Computed values

PBEsol ΔSCF on r2SCAN+rVV10 geometries run on hydroxylated (0001) surface of α-Al2O3 with a bridging OH density of 15.3 nm⁻², Al atom (bonded to 3 F, and to O of the surface) of intact adsorbed AlF3, surface coverage 0.73 nm⁻² (remark: its lab check passed, but had no case like this) finished: Al 2p3/2 relative binding energy (substrate line set to zero) = 2.01 eV
HSE06 ΔSCF on r2SCAN+rVV10 geometries run on β-Si3N4(0001) (6.0 NH2/nm², 6.0 NH/nm²), Al atom (bonded to O and 2 C, and to N of the surface) of intact adsorbed AlMe2(OiPr), surface coverage 0.67 nm⁻² (remark: not checked against measurements) finished: Al 2p3/2 CLS (ref. Al bonded to O and 2 C in gas-phase DMAI) = -2.88 eV